{"compound": "C (carbon)", "space_group": "P63/mmc", "system": "graphite-type structure, (0001)[2-1-10] shear, all other stress components relaxed", "method": "r2SCAN+rVV10", "gap between the layers (at 10.5% shear strain) [Å]": 3.351, "gap between the layers (at 10.9% shear strain) [Å]": 3.352, "gap between the layers (at 11.4% shear strain) [Å]": 3.353, "gap between the layers (at 12.2% shear strain) [Å]": 3.355, "gap between the layers (at 14% shear strain) [Å]": 3.358, "gap between the layers (at 17.5% shear strain) [Å]": 3.362}
{"compound": "isolated Mn adatom at the A step of stepped Ir(111) (square microfacet)", "method": "PBEsol", "remark": "the same calculation in r2SCAN+rVV10 missed its lab check on barriers", "E_a for hopping on the upper terrace [eV]": 0.201, "hopping activation energy along the base of the step [eV]": 0.668, "E_a for step descent by hopping (initial state at the upper step edge) [eV]": 0.349, "Schwoebel barrier for hopping over the step edge (descent saddle less terrace saddle) [eV]": 0.190}
{"compound": "gaseous ZrF2Cl", "system": "name: chlorodifluorozirconium", "method": "binary-encounter-Bethe (BEB) theory on G0W0 levels//ωB97X-D3(BJ)", "remark": "not checked against measurements", "k_iz (Maxwellian, T_e = 2 eV) [m³/s]": 3e-16, "k_iz (Maxwellian, T_e = 3 eV) [m³/s]": 2.1e-15, "k_iz (Maxwellian, T_e = 5 eV) [m³/s]": 1.3e-14, "k_iz (Maxwellian, T_e = 10 eV) [m³/s]": 6.6e-14}
{"compound": "4H-carborundum", "space_group": "P63mc", "system": "Mg dopant on a Si site complexed with an As dopant on a Si site, 4H polytype, charge +1, spin 1, on the hexagonal site of Si and the quasi-cubic site of Si, about Cs symmetry, nucleus: Si with 4 C at 1.85 to 1.89 Å, 3.77 Å from the atom with the most spin, mean of 2 alike", "method": "HSE06", "remark": "the isotropic part lacks core polarization", "²⁹Si HFC A_xx (principal value of smallest magnitude) [MHz]": 11.7, "²⁹Si hyperfine parameter A_2 (principal values ordered by magnitude) [MHz]": 14.6, "²⁹Si principal hyperfine coupling constant of largest magnitude [MHz]": 15.1}
{"compound": "(0001) face of wurtzite-structure ZnO after hydroxylation, carrying 5.6 OH bridges per nm²", "system": "C atom (in C4H13N2OSn; bonded to 3 H and N; one of 4 alike) of the adsorbed product of the step O-Sn(NMe2)3* + H2O → O-Sn(NMe2)2(OH)* + HNMe2 (earlier: Sn(NMe2)4 binds at O-H and loses NMe2 as HNMe2), adsorption density 0.92 nm⁻²", "method": "r2SCAN ΔSCF on r2SCAN+rVV10 geometries", "remark": "not checked against measurements; the slab has an unscreened polarization field; the product may have lower forms", "C 1s binding energy shift with respect to C bound to 3 H and one N in gas-phase TDMASn [eV]": -2.24, "initial-state C 1s binding-energy shift vs. C bound to 3 H and N in gas-phase TDMASn [eV]": -1.43, "final-state (screening) part of the C 1s shift relative to C bonded to 3 H and N in gaseous Sn(NMe2)4 [eV]": -0.81}
{"compound": "inverse spinel dizinc stannate", "space_group": "P4122", "system": "N in an interstitial position", "method": "DD-RSH-CAM", "nearest-neighbor N-O distance (charge state +3) [Å]": 1.22, "nearest-neighbor N-O distance (charge state +2) [Å]": 1.30, "nearest-neighbor N-O distance (charge state +1) [Å]": 1.19, "nearest-neighbor N-O distance (charge state 0) [Å]": 1.31, "nearest-neighbor N-O distance (charge state -1) [Å]": 1.44}
{"compound": "F-Si(100)(2×1) with one Si-F bond on each dimer atom", "system": "one impact of a neutral 50 eV Ar atom, 0° incidence (along the normal), aimed 0.1 Å from the top Si atom, passing an F 1.5 Å above the top at 0.59 Å and an Si at the top at 0.10 Å, slab temperature 0 K, at the time the force on the projectile peaks", "method": "PBEsol on r2SCAN geometries", "remark": "not checked against measurements; one trajectory, not a mean", "E_pot relative to the resting slab plus the isolated projectile [eV]": 14.99}
{"compound": "initially unterminated α-Al2O3(0001) carrying O-to-2 F replacements at 7.3 per nm²", "system": "recoil ejection of AlF from the surface, 8.51 eV kick of the AlF group as a whole away from the surface along its normal, attached through 1 Al-O and 2 Al-F bonds, Al 0.88 Å below the topmost atom, 1.37 nm² cell at 0 K, one trajectory, fragment = kicked atoms with any co-departing ligands, minus dropped ones", "method": "r2SCAN molecular dynamics", "departing fragment's kinetic energy normal to the surface at 8.84 fs [eV]": 6.90, "departing fragment's kinetic energy normal to the surface at 19.64 fs [eV]": 4.46, "departing fragment's kinetic energy normal to the surface at 33.35 fs [eV]": 2.09, "departing fragment's kinetic energy normal to the surface at 54.24 fs [eV]": 1.06, "departing fragment's kinetic energy normal to the surface at 77.17 fs [eV]": 0.95, "departing fragment's kinetic energy normal to the surface at 112.55 fs [eV]": 0.37}
{"compound": "cubic yttrium(III) oxide", "system": "Si dopant on an Y site complexed with a Si dopant on an Y site, charge +2, on the Y site with 6 O at 2.25 to 2.33 Å, atom: O with 1 Si at 1.66 Å and 2 Y at 2.30 to 2.32 Å, 1.7 Å from the defect", "method": "r2SCAN", "ground-state partial charge on oxygen from Bader analysis [e]": -1.56, "Δq_Bader(O) relative to the pristine bulk [e]": -0.09}
{"compound": "gaseous Mo(CO)4(CNMe)", "system": "name: tetracarbonyl(methyl isocyanide)molybdenum", "method": "G0W0@ωB97X-D3(BJ)//ωB97X-D3(BJ)", "remark": "not checked against measurements", "negative of the energy of occupied level 1 relative to vacuum, counted from the highest, degenerate levels grouped [eV]": 7.4, "negative of the energy of occupied level 2 relative to vacuum, counted from the highest, degenerate levels grouped [eV]": 7.5, "negative of the energy of occupied level 3 relative to vacuum, counted from the highest, degenerate levels grouped [eV]": 12.9, "negative of the energy of occupied level 4 relative to vacuum, counted from the highest, degenerate levels grouped [eV]": 13.0, "negative of the energy of occupied level 5 relative to vacuum, counted from the highest, degenerate levels grouped [eV]": 13.4, "negative of the energy of occupied level 6 relative to vacuum, counted from the highest, degenerate levels grouped [eV]": 13.8}
{"compound": "reaction AlH(N(CH3)3)* → AlH* + N(CH3)3* on Al-terminated D023-ZrAl3(110)", "method": "r2SCAN+rVV10//rev-vdW-DF2", "remark": "the same calculation in rev-vdW-DF2 missed its lab check", "forward barrier E_a,fwd, referenced to the adsorbed reactant [eV]": 0.79}
{"compound": "zinc-blende ZnS", "space_group": "F-43m", "system": "Sn on Zn's site, in its lowest form at each charge", "method": "DD-r2SCAN", "remark": "not checked against measurements", "ΔV_rel (q = +2, E_F = E_V) [Å^3]": 18.7, "defect relaxation volume in charge state +2 at E_F = E_CBM [Å^3]": 38.4, "formation energy shift per percent of tensile biaxial (001) strain, q = +2, at E_F = E_V [meV/%]": -75, "rate of change of formation energy with axial tensile strain, stress applied along [110] only, charge +2, electron chemical potential at the valence band maximum [meV/%]": -38}